Relaxed structures from a DFT study of pyridine adsorbed on hydroxylated monoclinic ZrO2(001), with 7.5 bridging OH per nm²

They can include metastable forms and reference structures, such as a clean host or a free molecule. Learned potentials proposed many of the starting structures, and made any amorphous part.

A slab (C5H21NO72Zr32), relaxed in r2SCAN+rVV10 with the first 36 atoms held:
131
Lattice="10.2553 0 0 0 10.4642 0 0 0 33" pbc="T T F"
H 3.344 1.965 5.001
H 8.471 1.965 5.001
H 3.344 7.197 5
H 8.47 7.197 5.002
O 3.894 1.322 5.456
O 9.021 1.323 5.457
O 3.893 6.554 5.456
O 9.021 6.554 5.457
H 0.603 0.282 5.557
H 5.73 0.278 5.562
H 0.602 5.511 5.561
H 5.73 5.51 5.561
O 4.349 3.903 5.783
O 9.478 3.904 5.783
O 4.349 9.136 5.783
O 9.477 9.136 5.783
O 1.222 0.825 6.076
O 6.349 0.824 6.078
O 1.222 6.057 6.077
O 6.349 6.056 6.077
Zr 3.026 5.014 6.702
Zr 8.153 5.014 6.702
Zr 3.026 10.246 6.702
Zr 8.154 10.246 6.702
Zr 5.121 2.435 6.93
Zr 10.249 2.435 6.93
Zr 5.122 7.667 6.93
Zr 10.249 7.667 6.93
O 1.74 3.493 7.247
O 6.868 3.492 7.246
O 1.74 8.725 7.247
O 6.868 8.724 7.247
O 3.649 1.244 8.036
O 8.777 1.244 8.037
O 3.649 6.476 8.036
O 8.777 6.476 8.037
O 4.075 3.925 8.334
O 9.194 3.927 8.342
O 4.072 9.157 8.335
O 9.195 9.156 8.338
O 5.987 1.641 8.845
O 5.989 6.871 8.847
O 0.855 1.651 8.856
O 0.851 6.886 8.856
Zr 2.499 2.804 9.237
Zr 7.62 2.803 9.243
Zr 2.5 8.03 9.236
Zr 7.625 8.031 9.242
Zr 4.757 0.222 9.672
Zr 9.884 0.222 9.675
Zr 4.767 5.45 9.679
Zr 9.885 5.456 9.677
O 1.332 4.315 9.96
O 6.448 4.285 10.006
O 1.32 9.524 9.978
O 6.441 9.515 9.992
O 3.188 1.335 10.624
O 8.311 1.343 10.628
O 3.191 6.566 10.629
O 8.311 6.57 10.637
O 3.671 3.873 10.909
O 8.79 3.886 10.932
O 3.659 9.106 10.915
O 8.783 9.106 10.924
O 0.374 0.885 11.579
O 5.533 0.925 11.562
O 0.384 6.129 11.591
O 5.53 6.15 11.582
Zr 2.092 4.984 11.864
Zr 7.238 5.002 11.903
Zr 2.087 10.22 11.864
Zr 7.219 10.221 11.872
Zr 4.359 2.425 12.301
Zr 9.472 2.428 12.304
Zr 4.332 7.646 12.307
Zr 9.472 7.652 12.32
O 0.943 3.451 12.575
O 6.033 3.542 12.69
O 0.892 8.758 12.663
O 5.998 8.785 12.683
O 2.785 1.284 13.207
O 7.886 1.301 13.222
O 2.745 6.521 13.219
O 7.895 6.542 13.247
O 3.233 3.976 13.478
O 3.207 9.208 13.497
O 8.343 9.217 13.511
O 8.375 3.996 13.553
O 5.072 1.77 14.331
O 10.19 1.781 14.314
O 5.032 7.012 14.322
O 10.158 7.073 14.36
Zr 1.732 2.751 14.547
Zr 6.852 2.784 14.609
Zr 1.707 8.02 14.608
Zr 6.816 8.006 14.6
Zr 3.805 0.206 14.847
Zr 8.927 0.231 14.831
Zr 3.784 5.439 14.847
Zr 8.933 5.502 14.955
O 0.61 4.475 15.113
O 5.616 4.437 15.426
O 0.536 9.72 15.375
O 5.625 9.681 15.447
H 1.173 5.077 15.634
H 6.249 5.156 15.682
H 6.27 10.392 15.682
O 7.504 1.236 15.771
O 2.448 1.285 15.774
O 2.448 6.538 15.784
O 7.38 6.48 15.769
H 1.164 10.357 15.778
O 8.122 9.08 16.033
O 8.135 3.825 16.06
O 2.934 3.86 16.063
O 2.964 9.107 16.085
H 3.505 3.201 16.469
H 3.536 8.434 16.465
H 7.78 3.954 16.942
H 9.677 7.967 16.915
H 7.709 9.276 16.878
N 9.868 5.934 17.184
H 10.167 3.941 17.593
C 10.087 7.2 17.562
C 0.091 4.947 17.952
C 0.546 7.522 18.706
H 0.724 8.562 18.945
C 0.799 5.184 19.117
C 1.041 6.497 19.497
H 1.172 4.35 19.697
H 1.614 6.716 20.391

A slab (C5H21NO72Zr32), relaxed in r2SCAN+rVV10 with the first 36 atoms held:
131
Lattice="10.2553 0 0 0 10.4642 0 0 0 33" pbc="T T F"
H 3.344 1.965 5.001
H 8.471 1.965 5.001
H 3.344 7.197 5
H 8.47 7.197 5.002
O 3.894 1.322 5.456
O 9.021 1.323 5.457
O 3.893 6.554 5.456
O 9.021 6.554 5.457
H 0.603 0.282 5.557
H 5.73 0.278 5.562
H 0.602 5.511 5.561
H 5.73 5.51 5.561
O 4.349 3.903 5.783
O 9.478 3.904 5.783
O 4.349 9.136 5.783
O 9.477 9.136 5.783
O 1.222 0.825 6.076
O 6.349 0.824 6.078
O 1.222 6.057 6.077
O 6.349 6.056 6.077
Zr 3.026 5.014 6.702
Zr 8.153 5.014 6.702
Zr 3.026 10.246 6.702
Zr 8.154 10.246 6.702
Zr 5.121 2.435 6.93
Zr 10.249 2.435 6.93
Zr 5.122 7.667 6.93
Zr 10.249 7.667 6.93
O 1.74 3.493 7.247
O 6.868 3.492 7.246
O 1.74 8.725 7.247
O 6.868 8.724 7.247
O 3.649 1.244 8.036
O 8.777 1.244 8.037
O 3.649 6.476 8.036
O 8.777 6.476 8.037
O 4.066 3.926 8.342
O 9.201 3.925 8.335
O 4.068 9.157 8.338
O 9.198 9.157 8.335
O 0.859 1.64 8.844
O 0.862 6.871 8.848
O 5.984 1.646 8.852
O 5.982 6.88 8.851
Zr 2.491 2.804 9.243
Zr 7.627 2.801 9.237
Zr 2.499 8.032 9.241
Zr 7.626 8.031 9.237
Zr 4.755 0.224 9.676
Zr 9.884 0.222 9.672
Zr 4.757 5.456 9.677
Zr 9.896 5.45 9.68
O 1.319 4.284 10.008
O 6.452 4.301 9.97
O 1.312 9.515 9.99
O 6.442 9.521 9.983
O 3.183 1.343 10.628
O 8.314 1.335 10.625
O 3.183 6.568 10.639
O 8.319 6.567 10.627
O 3.662 3.887 10.934
O 8.796 3.872 10.912
O 3.657 9.104 10.921
O 8.783 9.109 10.914
O 0.404 0.926 11.56
O 5.508 0.904 11.578
O 5.52 6.14 11.577
O 0.401 6.151 11.583
Zr 2.11 5.003 11.908
Zr 7.219 4.986 11.863
Zr 2.093 10.222 11.869
Zr 7.21 10.219 11.867
Zr 4.341 2.436 12.311
Zr 9.484 2.422 12.301
Zr 4.341 7.643 12.322
Zr 9.461 7.65 12.304
O 6.046 3.494 12.62
O 0.899 3.54 12.688
O 0.866 8.792 12.68
O 6.01 8.762 12.671
O 2.759 1.299 13.221
O 7.912 1.285 13.21
O 7.873 6.522 13.217
O 2.765 6.545 13.253
O 8.354 3.976 13.483
O 3.215 9.211 13.501
O 8.333 9.207 13.496
O 3.234 4.008 13.551
O 5.069 1.779 14.314
O 10.208 1.759 14.338
O 10.155 7.024 14.315
O 5.049 7.027 14.355
Zr 1.718 2.801 14.61
Zr 6.863 2.757 14.565
Zr 1.687 8.002 14.592
Zr 6.841 8.006 14.605
Zr 3.813 0.225 14.816
Zr 8.931 0.204 14.849
Zr 8.919 5.444 14.844
Zr 3.793 5.5 14.998
O 5.678 4.391 15.267
O 0.495 4.441 15.396
O 5.673 9.721 15.362
O 0.498 9.68 15.455
H 1.143 10.364 15.732
O 2.471 1.295 15.791
O 7.575 1.284 15.777
H 6.255 4.965 15.802
H 1.117 5.111 15.771
O 2.246 6.486 15.772
O 7.591 6.539 15.786
H 6.3 10.356 15.768
O 2.998 9.082 16.008
O 2.944 3.851 16.126
O 8.079 3.866 16.067
O 8.09 9.105 16.084
H 3.471 3.115 16.451
H 8.656 3.22 16.482
H 8.657 8.434 16.474
H 4.747 8.055 16.775
H 2.668 9.181 16.904
N 4.718 6.047 17.228
C 5.026 7.317 17.517
H 4.776 4.089 17.862
C 5.025 5.107 18.129
C 5.658 7.69 18.692
H 5.91 8.73 18.852
C 5.644 5.394 19.334
C 5.975 6.711 19.62
H 5.873 4.591 20.022
H 6.476 6.965 20.547

A slab (C5H21NO72Zr32), relaxed in r2SCAN+rVV10 with the first 36 atoms held:
131
Lattice="10.2553 0 0 0 10.4642 0 0 0 33" pbc="T T F"
H 3.344 1.965 5.001
H 8.471 1.965 5.001
H 3.344 7.197 5
H 8.47 7.197 5.002
O 3.894 1.322 5.456
O 9.021 1.323 5.457
O 3.893 6.554 5.456
O 9.021 6.554 5.457
H 0.603 0.282 5.557
H 5.73 0.278 5.562
H 0.602 5.511 5.561
H 5.73 5.51 5.561
O 4.349 3.903 5.783
O 9.478 3.904 5.783
O 4.349 9.136 5.783
O 9.477 9.136 5.783
O 1.222 0.825 6.076
O 6.349 0.824 6.078
O 1.222 6.057 6.077
O 6.349 6.056 6.077
Zr 3.026 5.014 6.702
Zr 8.153 5.014 6.702
Zr 3.026 10.246 6.702
Zr 8.154 10.246 6.702
Zr 5.121 2.435 6.93
Zr 10.249 2.435 6.93
Zr 5.122 7.667 6.93
Zr 10.249 7.667 6.93
O 1.74 3.493 7.247
O 6.868 3.492 7.246
O 1.74 8.725 7.247
O 6.868 8.724 7.247
O 3.649 1.244 8.036
O 8.777 1.244 8.037
O 3.649 6.476 8.036
O 8.777 6.476 8.037
O 4.067 3.926 8.342
O 9.202 3.925 8.335
O 4.068 9.157 8.338
O 9.198 9.157 8.335
O 0.859 1.64 8.844
O 0.862 6.871 8.848
O 5.984 1.646 8.852
O 5.982 6.881 8.851
Zr 2.491 2.804 9.243
Zr 7.627 2.801 9.237
Zr 2.499 8.031 9.241
Zr 7.626 8.03 9.237
Zr 4.756 0.224 9.676
Zr 9.884 0.222 9.672
Zr 4.757 5.456 9.677
Zr 9.896 5.45 9.68
O 1.32 4.285 10.007
O 6.453 4.303 9.969
O 1.313 9.515 9.989
O 6.442 9.521 9.983
O 3.184 1.343 10.627
O 8.314 1.335 10.624
O 3.183 6.568 10.639
O 8.32 6.567 10.627
O 3.663 3.887 10.933
O 8.797 3.872 10.911
O 3.657 9.104 10.921
O 8.784 9.109 10.914
O 0.405 0.925 11.56
O 5.508 0.902 11.578
O 5.52 6.139 11.577
O 0.401 6.15 11.583
Zr 2.111 5.004 11.907
Zr 7.22 4.986 11.863
Zr 2.093 10.221 11.869
Zr 7.211 10.218 11.867
Zr 4.342 2.435 12.31
Zr 9.485 2.422 12.301
Zr 4.342 7.643 12.322
Zr 9.461 7.65 12.305
O 6.049 3.489 12.614
O 0.901 3.539 12.686
O 0.867 8.791 12.679
O 6.01 8.762 12.671
O 2.759 1.298 13.22
O 7.913 1.284 13.209
O 7.874 6.521 13.217
O 2.766 6.545 13.253
O 3.235 4.008 13.549
O 8.356 3.975 13.482
O 3.216 9.21 13.501
O 8.333 9.207 13.496
O 5.07 1.78 14.314
O 10.209 1.759 14.336
O 10.156 7.025 14.316
O 5.048 7.03 14.356
Zr 1.719 2.801 14.608
Zr 6.865 2.755 14.562
Zr 1.689 8.002 14.593
Zr 6.841 8.007 14.607
Zr 3.814 0.225 14.816
Zr 8.932 0.204 14.848
Zr 8.92 5.444 14.844
Zr 3.795 5.499 14.997
O 5.684 4.397 15.252
O 0.498 4.441 15.394
O 5.672 9.72 15.365
O 0.5 9.682 15.454
H 1.145 10.369 15.725
O 2.471 1.295 15.79
O 7.575 1.283 15.777
H 6.261 4.974 15.782
H 1.12 5.11 15.771
O 2.25 6.487 15.773
O 7.591 6.538 15.785
H 6.299 10.355 15.771
O 2.995 9.085 16.011
O 2.946 3.85 16.123
O 8.079 3.865 16.065
O 8.095 9.103 16.083
H 3.458 3.112 16.463
H 8.656 3.219 16.482
H 8.666 8.433 16.47
H 4.709 8.057 16.818
H 2.65 9.204 16.898
N 4.736 6.038 17.224
C 5.011 7.31 17.54
H 4.87 4.067 17.802
C 5.084 5.086 18.097
C 5.642 7.67 18.721
H 5.863 8.713 18.907
C 5.707 5.359 19.302
C 5.998 6.678 19.62
H 5.97 4.546 19.966
H 6.501 6.924 20.548

A slab (C5H21NO72Zr32), relaxed in r2SCAN+rVV10 with the first 36 atoms held:
131
Lattice="10.2553 0 0 0 10.4642 0 0 0 33" pbc="T T F"
H 3.344 1.965 5.001
H 8.471 1.965 5.001
H 3.344 7.197 5
H 8.47 7.197 5.002
O 3.894 1.322 5.456
O 9.021 1.323 5.457
O 3.893 6.554 5.456
O 9.021 6.554 5.457
H 0.603 0.282 5.557
H 5.73 0.278 5.562
H 0.602 5.511 5.561
H 5.73 5.51 5.561
O 4.349 3.903 5.783
O 9.478 3.904 5.783
O 4.349 9.136 5.783
O 9.477 9.136 5.783
O 1.222 0.825 6.076
O 6.349 0.824 6.078
O 1.222 6.057 6.077
O 6.349 6.056 6.077
Zr 3.026 5.014 6.702
Zr 8.153 5.014 6.702
Zr 3.026 10.246 6.702
Zr 8.154 10.246 6.702
Zr 5.121 2.435 6.93
Zr 10.249 2.435 6.93
Zr 5.122 7.667 6.93
Zr 10.249 7.667 6.93
O 1.74 3.493 7.247
O 6.868 3.492 7.246
O 1.74 8.725 7.247
O 6.868 8.724 7.247
O 3.649 1.244 8.036
O 8.777 1.244 8.037
O 3.649 6.476 8.036
O 8.777 6.476 8.037
O 4.067 3.925 8.345
O 9.199 3.924 8.338
O 4.069 9.156 8.337
O 9.196 9.157 8.336
O 0.859 1.642 8.845
O 5.991 1.636 8.841
O 0.862 6.872 8.847
O 5.987 6.869 8.845
Zr 2.492 2.804 9.246
Zr 7.625 2.799 9.238
Zr 2.498 8.033 9.241
Zr 7.625 8.029 9.237
Zr 4.757 0.226 9.674
Zr 9.884 0.223 9.672
Zr 4.755 5.457 9.678
Zr 9.897 5.451 9.679
O 1.322 4.286 10.004
O 6.437 4.282 9.991
O 1.315 9.518 9.987
O 6.432 9.508 9.996
O 3.185 1.338 10.629
O 8.314 1.337 10.624
O 3.185 6.568 10.634
O 8.32 6.566 10.626
O 3.662 3.883 10.943
O 8.791 3.876 10.918
O 3.66 9.105 10.92
O 8.779 9.112 10.914
O 0.401 0.926 11.562
O 5.527 0.932 11.56
O 0.406 6.151 11.576
O 5.529 6.162 11.57
Zr 2.113 5.002 11.909
Zr 7.212 4.984 11.87
Zr 2.094 10.228 11.868
Zr 7.213 10.225 11.869
Zr 4.34 2.424 12.323
Zr 9.488 2.427 12.305
Zr 9.46 7.645 12.298
Zr 4.342 7.652 12.32
O 0.906 3.541 12.682
O 6.009 3.539 12.68
O 0.863 8.79 12.667
O 5.992 8.797 12.706
O 2.762 1.302 13.227
O 7.909 1.288 13.211
O 2.788 6.544 13.241
O 7.866 6.52 13.213
O 8.343 3.967 13.49
O 3.2 9.222 13.487
O 8.336 9.21 13.498
O 3.238 4.005 13.567
O 5.091 1.72 14.308
O 10.208 1.772 14.331
O 10.164 7.011 14.287
O 5.066 7.011 14.384
Zr 1.727 2.787 14.617
Zr 6.851 2.755 14.586
Zr 1.683 8.013 14.576
Zr 6.848 8.027 14.609
Zr 8.942 0.22 14.844
Zr 8.924 5.444 14.832
Zr 3.805 0.199 14.853
Zr 3.802 5.488 14.996
O 5.626 4.338 15.399
O 0.486 4.442 15.382
O 0.515 9.67 15.421
O 5.64 9.655 15.459
H 1.115 5.135 15.703
O 2.23 6.469 15.728
O 2.47 1.286 15.789
O 7.603 1.306 15.783
O 7.657 6.591 15.786
H 1.144 10.268 15.871
H 6.265 10.258 15.905
O 2.906 3.858 16.135
O 8.061 3.898 16.083
H 6.196 4.77 16.051
O 2.975 9.055 16.053
O 8.102 9.136 16.091
H 8.694 8.462 16.438
H 3.483 3.2 16.533
H 8.618 3.248 16.519
H 3.561 8.431 16.491
H 6.295 6.758 17.211
N 4.345 6.098 17.419
H 2.441 5.454 17.852
C 5.46 6.669 17.898
C 3.319 5.925 18.27
C 5.579 7.116 19.206
H 6.5 7.588 19.521
C 3.367 6.324 19.594
C 4.512 6.945 20.073
H 2.509 6.156 20.232
H 4.571 7.285 21.1

A slab (C5H21NO72Zr32), relaxed in r2SCAN+rVV10 with the first 36 atoms held:
131
Lattice="10.2553 0 0 0 10.4642 0 0 0 33" pbc="T T F"
H 3.344 1.965 5.001
H 8.471 1.965 5.001
H 3.344 7.197 5
H 8.47 7.197 5.002
O 3.894 1.322 5.456
O 9.021 1.323 5.457
O 3.893 6.554 5.456
O 9.021 6.554 5.457
H 0.603 0.282 5.557
H 5.73 0.278 5.562
H 0.602 5.511 5.561
H 5.73 5.51 5.561
O 4.349 3.903 5.783
O 9.478 3.904 5.783
O 4.349 9.136 5.783
O 9.477 9.136 5.783
O 1.222 0.825 6.076
O 6.349 0.824 6.078
O 1.222 6.057 6.077
O 6.349 6.056 6.077
Zr 3.026 5.014 6.702
Zr 8.153 5.014 6.702
Zr 3.026 10.246 6.702
Zr 8.154 10.246 6.702
Zr 5.121 2.435 6.93
Zr 10.249 2.435 6.93
Zr 5.122 7.667 6.93
Zr 10.249 7.667 6.93
O 1.74 3.493 7.247
O 6.868 3.492 7.246
O 1.74 8.725 7.247
O 6.868 8.724 7.247
O 3.649 1.244 8.036
O 8.777 1.244 8.037
O 3.649 6.476 8.036
O 8.777 6.476 8.037
O 4.069 3.925 8.339
O 9.195 3.924 8.34
O 4.069 9.157 8.339
O 9.197 9.157 8.336
O 0.861 1.639 8.845
O 5.988 1.638 8.846
O 0.86 6.871 8.847
O 5.989 6.87 8.844
Zr 2.497 2.799 9.24
Zr 7.623 2.799 9.242
Zr 2.497 8.031 9.241
Zr 7.625 8.032 9.239
Zr 4.756 0.223 9.677
Zr 9.886 0.223 9.675
Zr 4.759 5.456 9.676
Zr 9.886 5.454 9.676
O 1.313 4.282 9.993
O 6.44 4.281 9.997
O 1.313 9.516 9.993
O 6.436 9.511 9.996
O 3.186 1.337 10.628
O 8.314 1.336 10.63
O 3.187 6.567 10.628
O 8.315 6.568 10.626
O 3.662 3.877 10.923
O 8.786 3.876 10.928
O 3.659 9.11 10.925
O 8.787 9.109 10.913
O 0.398 0.922 11.572
O 5.527 0.928 11.569
O 0.399 6.153 11.568
O 5.531 6.16 11.569
Zr 2.091 4.992 11.875
Zr 7.221 4.993 11.88
Zr 2.092 10.223 11.877
Zr 7.219 10.225 11.874
Zr 4.35 2.426 12.313
Zr 9.472 2.419 12.318
Zr 4.347 7.654 12.318
Zr 9.476 7.658 12.305
O 0.879 3.547 12.685
O 6.01 3.552 12.692
O 0.885 8.774 12.679
O 5.998 8.794 12.696
O 2.775 1.295 13.223
O 7.889 1.297 13.228
O 2.761 6.527 13.223
O 7.905 6.533 13.218
O 3.213 3.979 13.502
O 8.345 3.987 13.516
O 3.212 9.212 13.51
O 8.341 9.217 13.48
O 5.076 1.77 14.346
O 10.197 1.773 14.335
O 5.065 7.003 14.329
O 10.196 7.008 14.337
Zr 1.715 2.778 14.604
Zr 6.848 2.784 14.626
Zr 1.711 8.015 14.619
Zr 6.856 8.013 14.613
Zr 3.812 0.214 14.857
Zr 8.927 0.2 14.857
Zr 3.803 5.451 14.853
Zr 8.93 5.459 14.864
O 0.516 4.424 15.41
O 5.634 4.433 15.424
O 0.548 9.717 15.379
O 5.642 9.658 15.438
O 2.449 1.293 15.783
O 7.602 1.318 15.796
H 6.264 5.08 15.811
O 2.469 6.547 15.788
O 7.499 6.481 15.755
H 1.175 10.37 15.757
H 1.119 4.998 15.917
H 6.271 10.238 15.908
O 8.134 9.076 16.031
O 2.958 3.881 16.086
O 8.105 3.891 16.105
O 2.978 9.118 16.097
H 3.533 3.232 16.5
H 8.689 3.213 16.459
H 3.57 8.449 16.454
H 8.648 8.524 16.675
H 8.575 5.9 17.782
N 9.736 7.601 17.799
H 0.778 9.195 17.938
C 9.533 6.308 18.088
C 0.633 8.151 18.192
C 0.221 5.52 18.733
H 0.013 4.473 18.917
C 1.624 7.444 18.858
C 1.422 6.098 19.12
H 2.544 7.942 19.136
H 2.186 5.507 19.61
